Calculated properties

1. Sr2BiSe4 (strontium bismuth selenide) in Pbam, no. 55: r2SCAN+rVV10 interband imaginary permittivity ε″ at 3 eV 5.2, interband imaginary permittivity ε″ at 5 eV 6.4
2. Mg8Zn2In intermetallic in Immm, no. 71: r2SCAN meta-GGA zinc 3d density of states at the Fermi energy per eV per zinc atom 0.005, indium 5s density of states at the Fermi energy per eV per indium atom 0.048, indium 5p density of states at the Fermi energy per eV per indium atom 0.42